Computed values

CaH6RuSr (F-43m) | GGA-PBEsol | mean electron mass 0.67 electron masses
SrSnF6 (Fm-3m) | TASK | mean electron mass 1.02 electron masses